Simulation summary

Mo2CoAl3 (P63/mmc) by r2SCAN → volume 13.7 Å³ per atom